DFT results

Within HSE06, the (11-20) CoNi3 surface (space group R-3m) (6.1 Å slab) is found to have an electron work function of 4.13 eV.
Within HSE06, the (100) Mg5In surface (space group Amm2) (8.1 Å slab) is found to have an electron work function of 3.49 eV.